Computed values

Compound	Symmetry	Theory	ΔE_f [eV atom⁻¹]
Ta2Mo2O11	R-3m	r2SCAN+U	-2.52
Y2Mg5Pt5Sn3	P3m1, #156	DFT-PBE	-0.78
CsRbKAs7	P1, #1	DFT-r2SCAN	-0.43
Li2MnReO6	R3, #146	DFT-r2SCAN	-1.99
LaPtCu	P6_3/mmc, #194	DFT-PBEsol	-0.69
TlVF4	P21/m	r2SCAN+U	-2.81
WMn2B2	I4/m, #87	DFT-r2SCAN	-0.35
LaRhTe	Pnma	DFT-r2SCAN	-1.28